DFT results

With r2SCAN+SOC, we obtain for hexagonal Ge1 Y1 Zn1 (P6$_{3}$/mmc, hexagonal) (remark: The undoped crystal's own electrons and holes change the coefficient by 10 μV/K or more up to 10²¹ per cm³ at 300 K, up to 10²¹ at 600 K and up to 10²¹ at 900 K, and the second set's often at heavier doping and lower temperature too. Those values, of which some even have their sign reversed, hang on the overlap, and on giving electrons and holes the same relaxation time. r2SCAN can close a real gap. HSE06 gives these bands no gap) an undoped electrical conductivity over relaxation time at 300 K of 150 ×10¹⁸ per Ω m s, an undoped electrical conductivity over relaxation time at 600 K of 150 ×10¹⁸ per Ω m s and an undoped electrical conductivity over relaxation time at 900 K of 150 ×10¹⁸ per Ω m s.
With r2SCAN+SOC, we obtain for CaPdTe (P63/mmc) (remark: The undoped crystal's own electrons and holes change the coefficient by 10 μV/K or more up to 10¹⁸ per cm³ at 300 K, up to 10¹⁹ at 600 K and up to 10²⁰ at 900 K, and the second set's often at heavier doping and lower temperature too. Those values hang on the gap, and on giving electrons and holes the same relaxation time. r2SCAN usually makes a gap too narrow. HSE06 gives these bands a gap of 0.14 eV) an undoped electrical conductivity over relaxation time at 300 K of 0.44 ×10¹⁸ per Ω m s, an undoped electrical conductivity over relaxation time at 600 K of 1.7 ×10¹⁸ per Ω m s and an undoped electrical conductivity over relaxation time at 900 K of 4.6 ×10¹⁸ per Ω m s.